Simulation summary

Cd1 Pd3 in Pm-3m
functional: SevenNet-l3i5 (machine-learned potential)
cell volume per atom: 16.5 Å3/atom

Ba1 Co2 P4 in I4/mmm
functional: r²SCAN
cell volume per atom: 17.1 Å3/atom

Au1 Cu3 Pd2 Pt2 in Fmmm
functional: EAM (force field)
cell volume per atom: 13.8 Å3/atom

Cs2 F1 Ga1 H4 in P4/mmm
functional: PBEsol
cell volume per atom: 19.5 Å3/atom

Ir1 Mo2 Pt5 in Amm2
functional: LDA
cell volume per atom: 14.6 Å3/atom

Ag3 As8 Ba4 Cu4 Li1 in I-42m
functional: SevenNet-0 (machine-learned potential)
cell volume per atom: 21.7 Å3/atom

P1 Sb1 Sr2 Zn1 in Ima2
functional: r²SCAN
cell volume per atom: 28.7 Å3/atom

Cu1 Ga1 Ir1 V1 in F-43m
functional: PET-OMat-S (machine-learned potential)
cell volume per atom: 13.7 Å3/atom

Al1 Ga1 N5 Sc3 in Imm2
functional: HSE06
cell volume per atom: 10.4 Å3/atom

Ba1 F12 Sn2 Sr1 in R-3m
functional: mBEEF
cell volume per atom: 14.9 Å3/atom

Ge1 Rh5 Si2 in Pbam
functional: r²SCAN
cell volume per atom: 13.6 Å3/atom

Ge1 Hf5 Sn2 Ti1 in Amm2
functional: r²SCAN
cell volume per atom: 20.5 Å3/atom

AlB2 in P6/mmm
functional: PBEsol
cell volume per atom: 8.5 Å3/atom

As2 Ba2 Ca1 Cd2 Mg1 P2 in Cm
functional: PET-MAD-S 1.6 (machine-learned potential)
cell volume per atom: 26.2 Å3/atom

Co4 Ge6 Zr1 in I-42m
functional: PET-OMat-S (machine-learned potential)
cell volume per atom: 15.0 Å3/atom

Bi2 Hf1 in P4/nmm
functional: HSE06
cell volume per atom: 26.8 Å3/atom